DFT results

HSE06@PBE run on ordered Mg0.5Zn0.5O (P3m1), (11-20) face, 8.2 Å film finished: theoretical bandgap = 3.90 eV; vs measured: Mg0.5Zn0.5O (alloy): band gap = 4.5 eV (film, metastable solid solution)